First-principles data

HSE06 predicts that Pb₂MgZnTe₄ [Pm] has a theoretical smallest direct gap of 2.207 eV and a hole mass (harmonic mean over directions) of 0.470 m_e.